Computed values

V migration by the vacancy mechanism in RhAl (Pm-3m) (on Rh's site, paired with a vacancy of Rh) was studied in DFT-r2SCAN, where its Bader charge of V in the lowest-energy configuration equals 0.37 e, its magnetic moment of V in the lowest-energy state equals 2.21 μ_B, its defect relaxation volume in the ground state equals -1.5 Å³, its shortest V–Al interatomic distance in the most stable configuration equals 2.61 Å and its shortest V–Rh interatomic distance in the most stable configuration equals 2.96 Å.